* amorphous 2:1:2 indium-gallium-zinc oxide, O atom (bonded to 4 In at 2.11 to 2.28 Å), quenched structure 2, no defects: r²SCAN (remark: such values missed their lab check; a learned potential made the glass) quadrupole coupling C_Q of ¹⁷O -1.58 MHz, field-gradient asymmetry η 0.44
* amorphous 2:2:1 indium-gallium-zinc oxide, O atom (bonded to 2 In and 1 Zn; 2.97 Å from the defect) at interstitial H (charge -1; as H on metal; nearest metals In at 1.9 Å, In at 2.0 Å, Zn at 2.5 Å, Ga at 2.7 Å and Zn at 3.1 Å): LAK on r2SCAN geometries (remark: such values missed their lab check; a learned potential made the glass; usually not the lowest form at this charge; includes a lasting rearrangement of the glass) quadrupole coupling C_Q of ¹⁷O 4.58 MHz
* amorphous In-Ga oxide (In:Ga = 1:1), O atom (bonded to 3 In and 1 Ga; 3.72 Å from the defect) at interstitial H (charge -1; as a hydroxyl; nearest metals Ga at 2.6 Å, In at 2.6 Å, In at 2.6 Å, In at 2.7 Å and In at 3.2 Å): LAK on r2SCAN geometries (remark: such values missed their lab check; a learned potential made the glass; it may ionize in a larger cell; metals trap two of the electrons, and in HSE06 such forms are almost never as stable as charge +1) quadrupole coupling C_Q of ¹⁷O 2.12 MHz
* amorphous 5:1:3 indium-gallium-zinc oxide, O atom (bonded to 2 In and 1 Ga at 1.86 to 2.24 Å), quenched structure 2, no defects: LAK on r2SCAN geometries (remark: such values missed their lab check; a learned potential made the glass) quadrupole coupling C_Q of ¹⁷O 4.05 MHz
* amorphous 3:1:2 indium-gallium-zinc oxide, O atom (bonded to 1 In and 3 Zn; 2.90 Å from the defect) at interstitial H (charge -1; as H on metal; nearest metals In at 1.8 Å, Ga at 2.2 Å, Zn at 2.3 Å, In at 3.1 Å and In at 3.3 Å): r²SCAN (remark: such values missed their lab check; a learned potential made the glass; usually not the lowest form at this charge) quadrupole coupling C_Q of ¹⁷O -2.68 MHz, field-gradient asymmetry η 0.41
* low-density a-InGaZnO4 model with ρ = 5.24 g·cm⁻³, O atom (bonded to 1 In, 1 Ga and 2 Zn; 3.83 Å from the defect) at interstitial H (charge -1; as a hydroxyl; nearest metals In at 2.6 Å, Zn at 2.6 Å, Ga at 3.0 Å, Ga at 3.0 Å and Ga at 3.1 Å): LAK on r2SCAN geometries (remark: such values missed their lab check; a learned potential made the glass; metals trap two of the electrons, and in HSE06 such forms are almost never as stable as charge +1) quadrupole coupling C_Q of ¹⁷O 1.50 MHz
* amorphous Ga-Zn oxide (Ga:Zn = 2:1), O atom (bonded to 2 Ga and 1 Zn; 2.82 Å from the defect) at an O vacancy holding one H (charge +1; as H on metal; the missing O was bonded to 3 Ga; nearest metals Ga at 1.8 Å, Ga at 2.0 Å, Ga at 2.3 Å, Ga at 3.3 Å and Zn at 3.4 Å): LAK on r2SCAN geometries (remark: such values missed their lab check; a learned potential made the glass) quadrupole coupling C_Q of ¹⁷O 5.57 MHz
* amorphous In-Ga-O with In:Ga = 3:1, O atom (bonded to 4 In; 3.05 Å from the defect) (the lower in coupling of 2 such) at an O vacancy holding two H (charge +2; as one H on metal and a hydroxyl; the missing O was bonded to 3 In; nearest metals In at 1.8 Å, In at 2.2 Å, In at 2.3 Å, In at 3.7 Å and In at 3.7 Å): r²SCAN (remark: such values missed their lab check; a learned potential made the glass) quadrupole coupling C_Q of ¹⁷O -2.73 MHz, field-gradient asymmetry η 0.51
* amorphous 3:1:1 indium-gallium-zinc oxide, O atom (bonded to 3 In; to 4 In without the defect; 2.57 Å from the defect) at an O vacancy holding two H (charge +2; as one H on metal and a hydroxyl; the missing O was bonded to 3 In; nearest metals In at 1.8 Å, In at 2.5 Å, In at 2.7 Å, Zn at 3.3 Å and In at 3.5 Å): LAK on r2SCAN geometries (remark: such values missed their lab check; a learned potential made the glass) quadrupole coupling C_Q of ¹⁷O 2.76 MHz
* amorphous 1:2:1 indium-gallium-zinc oxide, O atom (bonded to 3 In and 1 Ga; 2.96 Å from the defect) at interstitial H (charge -1; as H on metal; nearest metals In at 1.8 Å, Ga at 2.2 Å, Ga at 2.7 Å, Zn at 3.1 Å and In at 3.1 Å): HSE06 on r2SCAN geometries (remark: such values missed their lab check; a learned potential made the glass; usually not the lowest form at this charge; the sign means little, as η is near 1) quadrupole coupling C_Q of ¹⁷O -3.19 MHz
* amorphous In-Zn-O with In:Zn = 2:1, O atom (bonded to 1 In and 3 Zn at 1.97 to 2.06 Å), quenched structure 1, no defects: r²SCAN (remark: such values missed their lab check; a learned potential made the glass; the sign means little, as η is near 1) quadrupole coupling C_Q of ¹⁷O -0.86 MHz, field-gradient asymmetry η 0.90
* amorphous 2:1:3 indium-gallium-zinc oxide, O atom (bonded to 2 In, 1 Ga and 1 Zn; 3.91 Å from the defect) at an O vacancy holding one H (charge -1; as H on metal; the missing O was bonded to 1 In, 1 Ga and 2 Zn; nearest metals In at 1.9 Å, Ga at 1.9 Å, Zn at 2.4 Å, Zn at 2.4 Å and Zn at 3.4 Å): LAK on r2SCAN geometries (remark: such values missed their lab check; a learned potential made the glass; it may ionize in a larger cell; metals trap two of the electrons, and in HSE06 such forms are almost never as stable as charge +1) quadrupole coupling C_Q of ¹⁷O 1.32 MHz
* amorphous 1:1:4 indium-gallium-zinc oxide, O atom (bonded to 1 In, 1 Ga and 2 Zn at 1.84 to 2.35 Å), quenched structure 4, no defects: r²SCAN (remark: such values missed their lab check; a learned potential made the glass; the sign means little, as η is near 1) quadrupole coupling C_Q of ¹⁷O -2.15 MHz, field-gradient asymmetry η 0.98
* amorphous In-Zn oxide (In:Zn = 1:3), O atom (bonded to 1 In and 2 Zn; 2.54 Å from the defect) at interstitial H (charge -1; as H on metal; nearest metals Zn at 1.8 Å, Zn at 1.9 Å, In at 2.1 Å, Zn at 2.9 Å and Zn at 3.0 Å): LAK on r2SCAN geometries (remark: such values missed their lab check; a learned potential made the glass; usually not the lowest form at this charge) quadrupole coupling C_Q of ¹⁷O 5.02 MHz
* amorphous 4:2:3 indium-gallium-zinc oxide, O atom (bonded to 3 In and 1 Zn; 2.97 Å from the defect) at interstitial H (charge +1; as a hydroxyl; nearest metals Zn at 2.3 Å, Zn at 2.4 Å, Zn at 2.8 Å, In at 2.9 Å and Zn at 2.9 Å): r²SCAN (remark: such values missed their lab check; a learned potential made the glass) quadrupole coupling C_Q of ¹⁷O 2.94 MHz, field-gradient asymmetry η 0.77
* amorphous In-Ga-O with In:Ga = 2:1, O atom (bonded to 1 In and 3 Ga at 1.83 to 2.42 Å), quenched structure 1, no defects: HSE06 on r2SCAN geometries (remark: such values missed their lab check; a learned potential made the glass) quadrupole coupling C_Q of ¹⁷O -3.47 MHz